{"formula": "Cu2GeMgSe4", "sg": "I-42m", "case": "neutral missing Cu atom (VCu), supercell size: 32 atoms", "xc": "HSE06", "theoretical largest spacing between adjacent energy levels near the Fermi level [eV]": 1.400, "theoretical HOMO-LUMO gap [eV]": 0.000}
{"formula": "ordered Mg0.5Hg0.5Te", "sg": "I-42d", "xc": "HSE06", "theoretical largest spacing between adjacent energy levels near the Fermi level [eV]": 1.630, "theoretical HOMO-LUMO gap [eV]": 1.630}